Calculated properties

formula, symmetry, method, computed bandgap energy [eV]
InAlSe2, P-1, DFT-HSE06, 1.05
Sr3SiCl2, Immm, DFT-HSE06, 0.41
IrNiCa2N2, Pmmm, DFT-HSE06, 0.00
Na6GeI8, Fm-3m, DFT-HSE06, 3.60
Sr3CrB3O9, R-3, r2SCAN+U, 3.38
PtZr5, P4/mmm, DFT-r2SCAN, 0.00
CdSbO2F, P2_1/m, DFT-HSE06, 3.25
Rb2NaGeBr5, Cmc21, DFT-HSE06, 2.99